Computed values

## Cl at a Ni site of the [001] Σ5 (310) symmetric tilt grain boundary in C1 (CaF2-type) NiSi2, one solute atom per 0.92 nm²
PBEsol results
remark: not checked against measurements; the solute relaxes over 1 Å off that site
lowest segregation energy, referenced to a substitutional site in bulk NiSi2 (negative values favour segregation): -2.98 eV